Calculated properties

Compound & Symmetry & System & Theory & Remark & Result & experimental value \\
\hline
MnFeNi$_6$ & No. 123 & - & DFT (r2SCAN) & - & maximum on-site magnetic moment 3.57 μB; saturation magnetization 1.44 T; abs(P(E$_F$)) 30 %; energy change from FM to the most stable non-FM ordering 63 meV per magnetic atom & - \\
ZnHf$_2$Zr$_3$Ta$_2$O$_{16}$ & No. 1 & - & DFT (r2SCAN) & - & bulk modulus B$_0$ 204 GPa & - \\
Mg$_4$Se$_3$S & No. 160 & - & hybrid DFT (HSE06) & - & calculated min. direct gap 3.69 eV; calculated electronic band gap E$_g$ with SOC included 3.55 eV & - \\
Li$_5$Al$_{10}$Nb$_3$V$_2$N$_{20}$ & No. 4 & - & hybrid DFT (HSE06) & - & calculated min. direct gap 3.19 eV & - \\
Ga$_2$SnSe$_3$ & No. 156 & - & DFT (r2SCAN) & - & bulk modulus B$_0$ 18 GPa & - \\
FeBe2Si3 & I4cm & (110) surface, no spin & DFT (r2SCAN) & - & ionization potential (IP) 4.55 eV & - \\
CuBe$_2$AlSe$_4$ & No. 121 & temperature: 300, grain: 20 & Boltzmann equation in PET-MAD, on a structure that the potential relaxed and DFT didn't & - & mean phonon thermal conductivity κ$_{ph}$ at 300 K and 20 nm grain size from the Boltzmann transport equation with a machine-learned interatomic potential 2.74 W/m-K & - \\
MgMnNiAl & No. 216 & - & DFT (r2SCAN) & - & ρ 4.89 g cm⁻³; energy relative to competing phases 149 meV/atom; energy of cohesion 3.49 eV atom⁻¹; Fermi-level density of states 0.16 per eV per atom & - \\
AlGeO$_3$ & No. 162 & - & r2SCAN0 & - & formation energy -2.52 eV atom⁻¹ & - \\
LiZrTe2 & P-3m1 & - & r2SCAN+D4 & - & visible light transmittance of a film 10 nm thick 68 %; width of the energy window where the principal components of Re ε differ in sign 0.30 eV; CIELAB chroma 13; lightness in CIE L*a*b* colour space 57; colour coordinate a* 12; b* 6 & - \\
WAs$_2$Te$_2$ & No. 160 & - & r2SCAN+rVV10 & - & G-modulus 27 GPa; Young's modulus E 64 GPa & - \\
Na$_3$As (sodium arsenide) & No. 225 & - & r2SCANh & - & calculated min. direct gap 1.25 eV; ρ 2.71 g cm⁻³ & Na3As (Na3As type, P63/mmc): density 2.37 g/cm³ (X-ray density) \\
Ag$_2$CuTaS$_4$ & No. 111 & temperature: 300 & hybrid DFT (HSE06) & - & largest principal value of the lattice thermal conductivity tensor at 300 K (HSE06, phonon BTE) 3.54 W/m-K; average lattice thermal conductivity without isotope scattering at 300 K from the Boltzmann transport equation using HSE06 2.89 W/m-K; relative weight of the four-phonon channel in the scattering of phonons that carry heat, from HSE06-based Boltzmann transport at 300 K 25.1 %; Λ at κ$_{cum}$/κ$_L$ = 0.5 (HSE06 phonon BTE, 300 K) 108.1 nm; κ$_{lat}$ (a axis, 300 K, HSE06 BTE) 2.55 W/m-K; κ$_{ph}$,b (300 K, HSE06 BTE) 2.55 W/m-K & - \\
MgAl$_3$SiP$_5$ & No. 4 & - & DFT (r2SCAN) & - & bulk modulus B$_0$ 86 GPa & - \\
BeBON & No. 160 & temperature: 300 & DFT (r2SCAN) & - & phonon thermal conductivity κ$_{ph}$ in the direction where it is highest, from the Boltzmann equation with r2SCAN at 300 K 469.86 W/m-K; directionally averaged lattice thermal conductivity κ$_l$ at 300 K for a monoisotopic composition (Peierls–Boltzmann equation, r2SCAN) 464.14 W/m-K; four-phonon scattering rate of heat-carrying phonons normalized to their total rate at 300 K (Boltzmann equation, r2SCAN functional) 3.6 %; Λ at κ$_{cum}$/κ$_L$ = 0.5 (r2SCAN phonon BTE, 300 K) 144.9 nm; phononic thermal conductivity κ$_{ph}$ parallel to the crystallographic a axis at 300 K from the BTE at the r2SCAN level 469.86 W/m-K; b-axis lattice thermal conductivity at 300 K from the Boltzmann transport equation with r2SCAN 469.86 W/m-K & - \\
Ti$_5$Ru$_5$Sb & No. 156 & - & r2SCAN+rVV10 & - & G-modulus 92 GPa; Young's modulus E 239 GPa & - \\
Ta$_4$CoSi & No. 125 & - & DFT (r2SCAN) & - & ρ 14.29 g cm⁻³; energy relative to competing phases -51 meV/atom; energy of cohesion 7.32 eV atom⁻¹; Fermi-level density of states 0.70 per eV per atom & - \\
Sc$_3$SnN(310) surface & No. 221 & - & DFT (r2SCAN) & - & surface energy 1.44 J m⁻² & - \\
Zr$_2$O$_3$ (zirconium sesquioxide) & No. 137 & - & DFT (r2SCAN) & - & α²F-weighted log-average phonon energy from r2SCAN 29.9 meV; London magnetic penetration depth of the defect-free crystal from r2SCAN 118 nm; r2SCAN superconducting coherence length in the clean limit 179 nm; superconducting gap variation over the Fermi surface (r2SCAN) 15 %; twice the first moment of the Eliashberg function α²F(ω) in r2SCAN 659 meV² & - \\
WTc & P42/mmc & (102) surface & DFT (r2SCAN) & - & surface energy 3.35 J m⁻² & - \\
La$_3$GaO$_6$(201) surface & No. 36 & - & DFT (r2SCAN) & - & surface energy 1.10 J m⁻² & - \\
Mn$_4$Al$_5$Si$_3$ & No. 99 & - & r2SCAN+rVV10 & the magnetic order is undecided & maximum on-site magnetic moment 2.77 μB; saturation magnetization 0.18 T; abs(P(E$_F$)) 29 %; energy change from FM to the most stable non-FM ordering 0.0 meV per magnetic atom & - \\
TlYTe4 & P4/mcc & - & r2SCAN+rVV10 & - & total magnetic moment per atom 0.00 μB/atom & - \\
SnO (stannous oxide) & No. 31 & - & r2SCAN+rVV10 & - & ρ 5.88 g cm⁻³; energy relative to competing phases 130 meV/atom; energy of cohesion 4.49 eV atom⁻¹ & SnO (P4/nmm): cohesive energy 4.3 eV per atom (heat of atomization of crystalline solid); SnO (black tetragonal, P4/nmm): density 6.32 g/cm³ \\